(11-22) grain boundary in ruthenium with carbon occupying interstice 1 and replacing the host atoms at the spacious and compressed sites by PET-MAD (a learned potential) -> segregation energy per defect 0.243 eV, boundary energy 1.03 J/m², excess volume 1.30 Å
a Σ5(310) grain boundary in Rh with S in hole 1 by PET-MAD (a learned potential) -> segregation energy per defect -1.93 eV, excess volume 0.728 Å
O-doped Cu Σ3(111) grain boundary (interstitial site 1) by PET-MAD (a learned potential) -> segregation energy per defect -0.3 eV, boundary energy -0.842 J/m², excess volume 0.707 Å
a Σ7(123) grain boundary in Mo with C in hole 1 by PET-MAD (a learned potential) -> segregation energy per defect -1.54 eV, excess volume 0.245 Å
Mo Σ17(334) GB with a tight-site vacancy by r2SCAN (relaxing) -> segregation energy per defect -3.02 eV, excess volume 0.203 Å, specific resistance 0.7566 fΩ m²
2-fold supercell of the Σ3(112) molybdenum grain boundary containing sulfur in interstice 1 and carbon in interstice 2 by PET-MAD (a learned potential) -> segregation energy per defect -0.608 eV, boundary energy -0.214 J/m², excess volume 0.871 Å
Cu Σ5(210) GB with two C interstitials (sites 1 and 2) by PET-MAD (a learned potential, grain ang: 18, relaxed ang: 13) -> segregation energy per defect -1.12 eV, boundary energy -1.53 J/m², excess volume 1.18 Å
Σ13(510) grain boundary in Mo with O in hole 1 and O in hole 2 and O for its roomy atom by PET-MAD (a learned potential) -> segregation energy per defect -2.50 eV, excess volume 1.53 Å